DFT results

- MgRu2Ge2 (P4/mbm): BEEF-vdW density of states within about 0.4 eV of the Fermi level 0.389 states/eV per atom
- strontium aluminum germanide (Sr3Al2Ge2) (Immm), (010) face, 7.2 Å film: r²SCAN+rVV10 density of states within about 0.2 eV of the Fermi level 0.569 states/eV per atom